Computed values

1. ScIn3AlN5 in R3m, +1% uniaxial strain along [1-100]: r2SCAN meta-GGA computed Eg^dir 0.801 eV
2. orthorhombic W₂IrCo intermetallic in #47: DFT (PBEsol) computed electronic band gap 0.0 eV